First-principles data

| Compound | System | Theory | Remark | Result |
|---|---|---|---|---|
| the reaction NiCp(NO)(g) + 5 H2O(g) → Ni(s) + 5 CO(g) + 15/2 H2(g) + NO(g) | - | r2SCAN+rVV10//rev-vdW-DF2 | this method missed its lab check, putting depositions too far uphill | electronic reaction energy 9.42 eV; reaction free energy with each gas at 1 bar (200 °C) 3.00 eV; reaction free energy with each gas at 1 bar (300 °C) 2.01 eV; reaction free energy with each gas at 1 bar (400 °C) 1.00 eV |
| a-In–Ga–Zn–O with cation ratio In:Ga:Zn = 3:1:1 | O atom (bonded to 3 In; 3.29 Å from the defect) at an O vacancy holding one H (charge +1; as H on metal; the missing O was bonded to 1 In and 2 Ga; nearest metals Ga at 1.9 Å, Ga at 2.2 Å, In at 2.8 Å, In at 3.4 Å and In at 3.5 Å) | r2SCAN | not checked against measurements; a learned potential made the glass; without the cell's charged background, about 0.2 eV higher per unit of positive charge; with the core hole its sign may differ | initial-state O 1s binding-energy shift (relative to its element's mean in the defect-free film) -0.18 eV; initial-state O 1s binding-energy shift (relative to the same atom without the defect) 0.02 eV |
| Ca-substituted wurtzite ZnS (33.3% cation-site substitution) | σ = 0, single SQS configuration, Zn32Ca16S48 | r2SCAN+rVV10 | - | density 3.363 g/cm³; effective polar phonon frequency (perpendicular to c) 215 cm-1; effective polar phonon frequency (along c) 216 cm-1 |
| a-InGaZnO4 obtained at a quenching rate of 3 K ps⁻¹ | O atom (of a hydroxyl; neighbours Ga at 1.95 Å (which has 5 O), In at 2.12 Å (6 O); H at 0.982 Å; 0.98 Å from the defect) at interstitial H (charge +1; as a hydroxyl; nearest metals Ga at 2.3 Å, Ga at 2.6 Å, In at 2.8 Å, Zn at 2.9 Å and In at 3.0 Å) | r2SCAN | such values missed their lab check; a learned potential made the glass; includes a lasting rearrangement of the glass; the sign means little, as η is near 1 | quadrupole coupling C_Q of ¹⁷O 5.59 MHz; field-gradient asymmetry η 0.97 |